crystal; system; functional; remark; harmonic wavenumber [cm-1]
α-cristobalite SiO2(101) with a single-silanol density of 4.9 nm⁻²; band of the Si-O stretch of OH bonded to Hf and Si (one mode per cell) at the reacting site before the step O-HfCl3* + H2O → O-HfCl2(OH)* + HCl (earlier: HfCl4 binds at O-H and loses Cl as HCl), 1.6 nm² cell; DFT-PBEsol; "such values missed their lab check in r2SCAN+rVV10; less sure, as it couples to atoms that were held"; 807